{"compound": "Cd₅Hg₃Te₈", "space_group": "Cm", "method": "Stillinger-Weber (force field)", "min. optical phonon freq. at Γ (imag. as negative) [cm-1]": 31.03}
{"compound": "GaBN₂", "space_group": "P6̄m2", "method": "rev-vdW-DF2", "min. optical phonon freq. at Γ (imag. as negative) [cm-1]": -216.1}
{"compound": "rock-salt ScN", "space_group": "Fm-3m", "system": "-0.75% biaxial strain in the (001) plane", "method": "GGA-PBEsol", "min. optical phonon freq. at Γ (imag. as negative) [cm-1]": 285.1}
{"compound": "CoB", "space_group": "Cmcm", "method": "r²SCAN", "min. optical phonon freq. at Γ (imag. as negative) [cm-1]": 193.2}
{"compound": "Mo₂SeS₃", "system": "freestanding sheet, -1.6% equibiaxial in-plane strain", "method": "DFT-LDA", "min. optical phonon freq. at Γ (imag. as negative) [cm-1]": 145.8}
{"compound": "HfZrO₄", "space_group": "I4̄m2", "method": "r²SCAN", "min. optical phonon freq. at Γ (imag. as negative) [cm-1]": 131.1, "relative permittivity εr (electronic contribution, averaged over directions)": 3.997, "direction-averaged n(0)": 1.999}
{"compound": "Li₂BiCl₅", "space_group": "I4/m", "method": "DFT-LDA", "min. optical phonon freq. at Γ (imag. as negative) [cm-1]": -89.40}
{"compound": "K₂PdBr₄", "space_group": "P4/mmm", "method": "GGA-PBEsol", "min. optical phonon freq. at Γ (imag. as negative) [cm-1]": 47.66}
{"compound": "rocksalt ScS", "system": "biaxially strained by +4.5% in the (111) plane", "method": "PET-OMat-S (machine-learned potential)", "min. optical phonon freq. at Γ (imag. as negative) [cm-1]": 277.5}
{"compound": "rhombohedral BaTiO₃", "space_group": "R3m", "system": "biaxially strained by +2.4% in the (0001) plane", "method": "rigid-ion Morse (force field)", "remark": "doubtful", "min. optical phonon freq. at Γ (imag. as negative) [cm-1]": 173.7}
{"compound": "NiAs₂", "space_group": "C2/c", "method": "DFT-LDA", "min. optical phonon freq. at Γ (imag. as negative) [cm-1]": 31.26}
{"compound": "3C-SiC", "system": "biaxially strained by +2% in the (001) plane", "method": "PET-OMat-S (machine-learned potential)", "min. optical phonon freq. at Γ (imag. as negative) [cm-1]": 748.5}
{"compound": "BaYMn₂O₅", "space_group": "P4/mmm", "method": "PET-OMat-S (machine-learned potential)", "remark": "not the ground state", "min. optical phonon freq. at Γ (imag. as negative) [cm-1]": 29.28}
{"compound": "Tl2ZnSiS4", "space_group": "C2/m", "method": "MACE-MPA-0 (machine-learned potential)", "min. optical phonon freq. at Γ (imag. as negative) [cm-1]": 36.64}
{"compound": "Ge₅Sn₇", "space_group": "Cm", "method": "PET-MAD-S 1.6 (machine-learned potential)", "min. optical phonon freq. at Γ (imag. as negative) [cm-1]": 35.22}
{"compound": "Hg₂Cd₃S₂Se₃", "space_group": "R3m", "method": "PET-OMat-S (machine-learned potential)", "min. optical phonon freq. at Γ (imag. as negative) [cm-1]": 20.61}
{"compound": "PbCd₂SSe₂", "space_group": "P3̄m1", "system": "biaxially strained by +2.4% in the (0001) plane", "method": "WC", "min. optical phonon freq. at Γ (imag. as negative) [cm-1]": 52.18}
{"compound": "Li₂NaBi", "space_group": "Fm3̄m", "method": "GGA-PBE", "min. optical phonon freq. at Γ (imag. as negative) [cm-1]": 121.8}
{"compound": "Zn₂SSe", "space_group": "P3m1", "system": "uniaxially strained by +0.75% along [112̄0]", "method": "Stillinger-Weber (force field)", "min. optical phonon freq. at Γ (imag. as negative) [cm-1]": 97.91}
{"compound": "InGa3Se4", "space_group": "P3m1", "system": "+2.4% uniaxial strain along [11-20], other dimensions held", "method": "PBE+D3(BJ)", "min. optical phonon freq. at Γ (imag. as negative) [cm-1]": 18.68}
{"compound": "epsilon-FeSi", "system": "under 8 GPa pressure", "method": "r²SCAN", "min. optical phonon freq. at Γ (imag. as negative) [cm-1]": 240.2}
{"compound": "In₂AlGaO₆", "space_group": "R3", "system": "biaxially strained by -3% in the (0001) plane", "method": "GGA-PBE", "min. optical phonon freq. at Γ (imag. as negative) [cm-1]": 141.2, "relative permittivity εr (electronic contribution, averaged over directions)": 4.318, "direction-averaged n(0)": 2.078, "birefringence (ne − no)": -0.037}
{"compound": "Li2HfTa", "space_group": "Pmm2", "method": "SevenNet-l3i5 (machine-learned potential)", "min. optical phonon freq. at Γ (imag. as negative) [cm-1]": 52.91}
{"compound": "K₂CaH₂Cl₂", "space_group": "P4/mmm", "method": "SevenNet-l3i5+D3(BJ) (machine-learned potential)", "min. optical phonon freq. at Γ (imag. as negative) [cm-1]": -42.21}
{"compound": "MoSSe", "space_group": "P3̄m1", "system": "(0001)-plane biaxial strain: -4.5%, cell clamped out of plane", "method": "GFN1-xTB (tight binding)", "remark": "doubtful: it relaxed to a cell whose proportions differ from the given one's by over 8%", "min. optical phonon freq. at Γ (imag. as negative) [cm-1]": 25.49}
{"compound": "YInGa₂O₆", "space_group": "R3", "method": "GGA-PBEsol", "min. optical phonon freq. at Γ (imag. as negative) [cm-1]": 131.9, "relative permittivity εr (electronic contribution, averaged over directions)": 4.569, "direction-averaged n(0)": 2.138, "birefringence (ne − no)": -0.074}
{"compound": "SnGe₂SiO₈", "space_group": "P3m1", "method": "MACE-MPA-0+D3(BJ) (machine-learned potential)", "min. optical phonon freq. at Γ (imag. as negative) [cm-1]": -162.1}
{"compound": "FeCo₂Ni", "space_group": "Cmmm", "method": "MACE-MPA-0 (machine-learned potential)", "min. optical phonon freq. at Γ (imag. as negative) [cm-1]": 87.33}
{"compound": "Al₃GaN₄", "space_group": "Pm3̄m", "method": "GGA-PBEsol", "min. optical phonon freq. at Γ (imag. as negative) [cm-1]": 226.6, "relative permittivity εr (electronic contribution, averaged over directions)": 5.788, "direction-averaged n(0)": 2.406, "birefringence (ne − no)": 0.000}
{"compound": "rutile TiO₂", "space_group": "P4₂/mnm", "system": "biaxially strained by +1.5% in the (100) plane", "method": "PET-MAD-S 1.6 (machine-learned potential)", "min. optical phonon freq. at Γ (imag. as negative) [cm-1]": -159.5}
{"compound": "HfWO5", "space_group": "Pm", "method": "PET-OMat-S (machine-learned potential)", "min. optical phonon freq. at Γ (imag. as negative) [cm-1]": 19.15}
{"compound": "Ge3C", "space_group": "P-4m2", "method": "GGA-PBEsol", "min. optical phonon freq. at Γ (imag. as negative) [cm-1]": 57.72}